First-principles data

step Si2Cl6* → SiCl2SiCl3* + Cl* on Cp-precovered NiSi(111) (Ni/Si termination, 1.9 Cp nm⁻²), A = 1.54 nm² by harmonic transition-state theory on optB88-vdW//rev-vdW-DF2 (remark: the same calculation in rev-vdW-DF2 missed its lab check on clean surfaces' barriers; may be too fast, as any rise to the separated fragments isn't counted) -> log10 k_f(200 °C) in s⁻¹ 6.7, log10 k_f(300 °C) in s⁻¹ 7.7, log10 k_f(400 °C) in s⁻¹ 8.3, log10 of the reactive uptake coefficient at 300 °C, excluding site blocking by the layer -1.4
an O vacancy with added F near the interface of monoclinic HfO2(001) on amorphous SiO2, 6.2 Å into the amorphous SiO2 from interface 1 by HSE06 (remark: one site in one model; a metastable level; this method missed its lab check) -> height of the +1/0 charge-state transition level above the valence band maximum of monoclinic HfO2 4.60 eV, height of the 0/-1 charge-state transition level above the valence band maximum of monoclinic HfO2 4.28 eV